Calculated properties

[r2SCAN] Sr4ThC9 in Im-3m: density = 4.77 g/cc, ΔE vs. competing phases = 40 meV per atom, E_coh per atom = 6.00 eV/atom
[r2SCAN+rVV10] (N2O)(CF4)2(PF5)5 in R3m: density = 2.43 g/cc, ΔE vs. competing phases = 29 meV per atom, E_coh per atom = 4.17 eV/atom
[r2SCAN] Mg2ZnN2 in I4/mmm: density = 2.97 g/cc, ΔE vs. competing phases = -17 meV per atom, E_coh per atom = 3.57 eV/atom
[r2SCAN+rVV10] K2Ti4O9 in C2/m: density = 3.50 g/cc, ΔE vs. competing phases = 1 meV per atom, E_coh per atom = 6.31 eV/atom
[r2SCAN] MnFe4As4 in I4/m: density = 7.19 g/cc, ΔE vs. competing phases = 49 meV per atom, E_coh per atom = 3.83 eV/atom, DOS at the Fermi level = 0.46 per eV per atom
[r2SCAN] GeSi2N4 in I-42d: density = 4.34 g/cc, ΔE vs. competing phases = 81 meV per atom, E_coh per atom = 5.43 eV/atom
[r2SCAN] Zr2In in P63/mmc: density = 7.35 g/cc, ΔE vs. competing phases = 9 meV per atom, E_coh per atom = 4.93 eV/atom, DOS at the Fermi level = 1.06 per eV per atom
[r2SCAN+rVV10] Ag2ZnSiO4 in Pc: density = 6.05 g/cc, ΔE vs. competing phases = 10 meV per atom, E_coh per atom = 4.63 eV/atom
[r2SCAN] Th3As5S in Pmmn: density = 8.49 g/cc, ΔE vs. competing phases = 108 meV per atom, E_coh per atom = 5.23 eV/atom, DOS at the Fermi level = 0.29 per eV per atom
[r2SCAN] Sc5Pd4Pt5ZnSn4 in R3m: density = 10.62 g/cc, ΔE vs. competing phases = 33 meV per atom, E_coh per atom = 5.13 eV/atom, DOS at the Fermi level = 0.47 per eV per atom
[r2SCAN] RbAlO2 in I-42d: density = 3.88 g/cc, ΔE vs. competing phases = -160 meV per atom, E_coh per atom = 5.29 eV/atom
[r2SCAN+rVV10] Cu2HgSnTe2Se2 in C2: density = 6.63 g/cc, ΔE vs. competing phases = 23 meV per atom, E_coh per atom = 3.09 eV/atom, DOS at the Fermi level = 0.01 per eV per atom
[r2SCAN] Ti2CuSb3 in P-4m2: density = 7.35 g/cc, ΔE vs. competing phases = 71 meV per atom, E_coh per atom = 3.81 eV/atom, DOS at the Fermi level = 0.61 per eV per atom
[r2SCAN] ScHfVAl3 in R3m: density = 5.55 g/cc, ΔE vs. competing phases = 16 meV per atom, E_coh per atom = 4.77 eV/atom, DOS at the Fermi level = 0.49 per eV per atom
[r2SCAN+D4] V2W2O11 in P-1: density = 5.28 g/cc, ΔE vs. competing phases = 40 meV per atom
[r2SCAN] YOs2B2 in Fddd: density = 11.20 g/cc, ΔE vs. competing phases = -44 meV per atom, E_coh per atom = 7.09 eV/atom, DOS at the Fermi level = 0.30 per eV per atom